DFT results

Calculations on HgLi$_2$SiSe$_3$Te (Cm, no. 8) with GGA-PBEsol yield a hole mass (harmonic mean over directions) of 0.840 m_e.
With HSE, we obtain for Ta$_2$Sc$_3$N$_5$O$_2$ (I4/mmm, no. 139) a computed smallest direct gap of 1.161 eV.
With SevenNet-l3i5 (machine-learned potential), we obtain for VRb$_2$Br$_5$ (I4mm, no. 107) (uniaxial strain ε = -2.4% along [001]) an energy relative to the unstrained cell of 0.596 meV/atom and a uniaxial stress, positive in tension of -0.209 GPa.
With GGA-PBEsol, we obtain for ordered AlP$_{0.25}$As$_{0.75}$ (Amm2, no. 38) (remark: doubtful) a static dielectric constant of 11.
Calculations on SnAlNb$_6$ (Pm$\bar{3}$, no. 200) with PBEsol+DMFT yield a computed band gap of 0.0 eV.
With HSEsol, we obtain for Rb2Ag2ZrSe4 (C222) (at 1 GPa) a computed band gap of 2.4 eV.
With DFT-LDA, we obtain for NiIn5 (Pmma) (remark: doubtful: it includes the strain energy of another functional's geometry) a formation energy of -0.1 eV/atom.
With SevenNet-0 (machine-learned potential), we obtain for YBa$_4$SbO$_8$ (Cmmm, no. 65) a volume of 18 Å³/atom.